First-principles data

| Crystal | Space group | Method | Result |
|---|---|---|---|
| TlTaSi3O9 | P-6c2, #188 | r²SCAN | hole mass (in the ab plane) 3.6 m_e; hole mass (along c) 3.3 m_e |
| BiF3 | Cmcm | r²SCAN | hole mass (along c) 2.1 m_e; hole mass (along a) 4.4 m_e; hole mass (along b) 5.7 m_e |
| Na3AlSb2 | Ibam | r²SCAN+rVV10 | hole mass (along c) 0.62 m_e; hole mass (along a) 0.68 m_e; hole mass (along b) 1.6 m_e |
| C20H24CdCl2N8 | P-1, #2 | r²SCAN+rVV10 | hole mass (at 8° from [1−11]) 6.0 m_e; hole mass (at 20° from [11−1]) 7.6 m_e; hole mass (at 6° from [1−1−1]) 25 m_e |
| CsTi3O(PO4)(P2O7)2 | Cm, #8 | r²SCAN | hole mass (at 2° from c) 2.2 m_e; hole mass (at 2° from the normal to the bc plane) 11 m_e; hole mass (along b) 31 m_e |
| CsInBrCl | R3m | r²SCAN+rVV10 | hole mass (in the ab plane) 4.8 m_e |
| C10H18Al2N2O12 | C2 | r²SCAN+rVV10 | hole mass (along a) 5.3 m_e; hole mass (along b) 8.0 m_e |
| LuBr2Cl | C2/m | r²SCAN+rVV10 | hole mass (at 3° from [101]) 0.77 m_e; hole mass (at 5° from [10−1]) 2.8 m_e; hole mass (along b) 3.9 m_e |